Computed values

The reaction MoF6 → MoF5* + F* at a full inhibitor layer of acetic acid (bound by AcOH + OH* → C2H3O2* + H2O; 3.4 per nm²) on amorphous SiO2 with 4.1 OH per 100 Å² of surface (slab cell with a surface area of 1.45 nm²) was studied in r2SCAN+rVV10 (remark: not checked against measurements; an unconfirmed saddle; one patch of a glass that a learned potential made; the slab has a lower form), where its transition-state energy relative to the separated reactants equals 0.88 eV and its transition-state energy relative to the adsorbed state equals 1.41 eV.